CuPt-ordered AlGaAs2 in No. 160 by HSE06 with spin-orbit coupling where it matters, at 300 K → density of states effective mass of holes calculated with the HSE06 hybrid functional 0.59 m_0
InAgSeS in No. 9, carriers: holes by HSE06 with spin-orbit coupling where it matters, at 300 K → density of states effective mass of holes calculated with the HSE06 hybrid functional 0.62 m_0
BiIrS in P213 by HSE06 with spin-orbit coupling where it matters, at 300 K → density of states effective mass of holes calculated with the HSE06 hybrid functional 1.30 m_0
stannite-type GaZn2CuSe4 by HSE06 with spin-orbit coupling where it matters, at 300 K → density of states effective mass of holes calculated with the HSE06 hybrid functional 0.70 m_0